DFT results

Hf₃Co₂RhAl₃ (#189); r2SCAN; density of states at the Fermi level with spin-orbit coupling 0.52 per eV per atom; spin-orbit-corrected cohesive energy E_coh 5.46 eV/atom